Simulation summary

| Crystal | Symmetry | Case | Functional | Onset of strong absorption (10 per μm) [eV] | Reflectance at 589 nm [%] | Refractive index at 589 nm | Extinction coefficient at 589 nm | Refractive index at 193 nm | Extinction coefficient at 193 nm |
|---|---|---|---|---|---|---|---|---|---|
| BaGe3Te4 | Pm | - | rVV10 | 1.084 | 50.95 | 4.360 | 2.613 | 1.119 | 1.699 |
| TlSe-type indium monotelluride | - | uniaxial strain ε = +1.6% along [001] | HISS | 1.986 | 38.60 | 4.209 | 0.537 | 1.177 | 2.226 |
| palmierite-type barium orthovanadate | - | - | DD-RSH-CAM | 7.236 | 9.081 | 1.863 | 0.000 | 2.234 | 0.000 |
| Sr2CuP2O8 | C2/m, no. 12 | - | r2SCAN | 6.849 | 8.355 | 1.813 | 0.003 | 1.879 | 0.031 |